First-principles data

[r2SCAN] Si (silicon) in No. 227, undissociated screw dislocation with interstitial B at its core,, Burgers vector 1/2⟨110⟩, line along ⟨110⟩, core structure: glide set, reconstructed with a double period, one defect per 15.4 Å of line: shortest bond length of B at the dislocation core in the -1 charge state = 1.97 Å, Löwdin charge on B at the dislocation core in charge state -1 = -0.86 e, distance from the dislocation core center to the most stable site, q = -1 = 1.1 Å, excess Voronoi volume of its most stable site in the clean dislocation core, for charge state -1 = 3.2 %
[r2SCAN+rVV10] methylated amorphous SiO2 (a model of SiOCH), with 2.8 Si-CH3 and 1.4 OH per nm², reaction O-[C4H12NSi]* + Ta(NMe2)5 → O-Ta(NMe2)4* + [C4H12NSi]NMe2 (Ta(NMe2)5 = pentakis(dimethylamido)tantalum) at a full inhibitor layer of bis(dimethylamino)dimethylsilane (bound by SiMe2(NMe2)2 + H* → SiC4H12N* + C2H7N; 0.7 per nm²), 1.45 nm² cell (remark: not checked against measurements; one patch of a glass that a learned potential made; the slab may have a lower form): energy change of reaction from isolated reactants to adsorbed products = -0.47 eV, net reaction energy with reactants and products at infinite separation = -0.31 eV
[r2SCAN+rVV10] a bilayer of H-MoSTe (S-Mo-Te from the bottom) on WSe2 in AbA BaB stacking, sites lettered from the bottom, anions in capitals, strained to a common lattice (remark: not checked against measurements): energy of the valence band top at the Gamma point measured from the vacuum level above = -3.815 eV, layer-resolved VBM weight (layer 1, numbered bottom to top) = 67 %, layer-resolved VBM weight (layer 2, numbered bottom to top) = 33 %, CB edge position (0.56 of the way from the zone centre to K) vs. top vacuum level = -3.332 eV, fraction of the CBM state localized on layer 1 from the bottom = 2 %, fraction of the CBM state localized on layer 2 from the bottom = 98 %
[ωB97X-D3(BJ)] bimolecular gas-phase exchange AlF3 + BCl3 → AlClF2 + BCl2F: Al–F interatomic distance for the bond that reacts in the first reactant = 1.64 Å, MBO(Al–F) for the reacting bond in the first reactant = 1.15, Hirshfeld charge q_Al in reactant 1 = 0.86 e, d(B–Cl) of the reacting bond in the second reactant = 1.74 Å, Mayer bond index for the B-Cl bond that reacts in the second reactant = 1.33, Hirshfeld charge on B in the second reactant = 0.16 e
[RPBE//r2SCAN+rVV10] initially bare Mo(110), after adsorbing 28.6 H per nm², reaction H(g) → H(surface), 0.84 nm² cell (remark: r2SCAN+rVV10 missed its lab check; a rebuilt layer, which a real surface needn't reach): average reaction energy from zero to this coverage = -2.44 eV
[HSE06] zinc-blende SiGe in F-43m, Mn on Si's site, an ordered alloy, in its lowest form at each charge (remark: not checked against measurements): ΔEf (q = 0) at a hydrostatic volume change ΔV/V0 = -1.5% = 54 meV, ΔEf (q = 0) at a hydrostatic volume change ΔV/V0 = +1.5% = -56 meV, strain-induced change in formation energy of the defect in charge state 0, most favourable orientation, (001) biaxial strain of -2% = -120 meV, strain-induced change in formation energy of the defect in charge state 0, most favourable orientation, (001) biaxial strain of +2% = -193 meV, formation energy at -1% strain under [110] uniaxial stress relative to the unstrained crystal, charge state 0, energetically most favourable orientation = -7 meV, formation energy at +1% strain under [110] uniaxial stress relative to the unstrained crystal, charge state 0, energetically most favourable orientation = -84 meV
[HSE06] N-doped m-Hf0.5Zr0.5O2 (P21/c), 9.38% of anion sites substituted, with 4.69% compensating O vacancies, unstressed, disorder represented by a single Hf16Zr16O55N6 quasirandom cell: mean static k value at fixed strain = 18.5, lowest principal static dielectric constant at constant strain = 16.0, intermediate principal static κ at fixed strain = 19.1, maximum principal value of the clamped static dielectric tensor (constant strain) = 20.3
[harmonic transition-state theory on optB88-vdW//rev-vdW-DF2] elementary step CHCHCHCHCHC* → CHCCHCHCHC* + H* on the Ru/Si-terminated (110) surface of RuSi in the CsCl structure type (remark: the same calculation in rev-vdW-DF2 missed its lab check on barriers; the barrier may be too low, as DFT didn't follow the whole path): log10(kf/s⁻¹) at 200 °C = 4.4, log10(kf/s⁻¹) at 300 °C = 6.0, log10(kf/s⁻¹) at 400 °C = 7.2, log10 of the reverse reaction rate per site in s⁻¹ at unit coverages and 300 °C = 5.1
[HSE06 ΔSCF on r2SCAN+rVV10 geometries] bare amorphous InGaZnO4, Si atom (bonded to 4 F, and to 2 O of the surface) of intact adsorbed SiF4, coverage 0.86 per nm² (remark: its lab check passed, but had no case like this; one small patch, and a learned potential made the glass): Si 2p3/2 binding energy (referenced to the vacuum level of the adsorbate-free surface, calibrated to one measured line) = 109.41 eV
[r2SCAN+rVV10] a free-standing (001) film of 6 cation layers cut from monoclinic (P21/c) ZrO2, with 3 H2O taken up on each face per 27 Å² cell (remark: not checked against measurements; some molecules are loosely bound and turn easily; sensitive to the arrangement of H): ⟨M–O⟩ bond length of 2-coordinated O at the higher-vacuum-level termination = 2.04 Å, mean Bader charge qB of oxygen with 2 cation neighbours at the face where the vacuum level is higher = -1.28 e, ⟨M–O⟩ bond length of 3-coordinated O at the higher-vacuum-level termination = 2.11 Å, mean Bader charge qB of oxygen with 3 cation neighbours at the face where the vacuum level is higher = -1.31 e, average cation–OH bond length for OH coordinated to 2 cations on the higher-vacuum-level face = 2.19 Å, avg. Bader charge of 2-fold cation-coordinated OH on the slab face with higher E_vac = -0.70 e
[LC-ωPBE-D3(BJ)/SMD//B3LYP-D4] the aqueous cleavage of the P-O bond of PO(OH)2-OPO(OH)2 (a cluster model of phosphosilicate glass) by HF, 3 further explicit waters, etchant at 1 mol/L, associative path (remark: this method missed its lab check): G(reactant complex) − G(separated reactants) at 25 °C = -22.3 kJ/mol, ΔG at 25 °C from the separated reactants to the first transition state (P–F bond formation with hydrogen transfer) = 61.9 kJ/mol, G(first intermediate, adduct) − G(separated reactants) at 25 °C = 33.1 kJ/mol, relative Gibbs energy of the adduct INT2 (25 °C, separated reactants as zero) = 10.1 kJ/mol, TS3 free energy vs. free reactants (H transfer with P-O bond rupture, 25 °C) = 17.9 kJ/mol, Gibbs free energy of the product complex relative to the separated reactants at 25 °C = -47.8 kJ/mol
[r2SCAN+rVV10] bare NiAl(110) surface, Sn atom (in ClSn; bonded to Cl, and to Ni of the surface) of reacted SnCl4 (split into Cl3Sn (on Al and Ni) and Cl (on Al and Ni)), adsorbate coverage of 1.08 per nm² (remark: other products may be lower): Sn–Cl bond length = 2.68 Å, Sn(adsorbate)-Ni(surface) bond distance = 2.59 Å, height along the surface normal, measured from the adsorbate-free slab's topmost heavy atom = 2.4 Å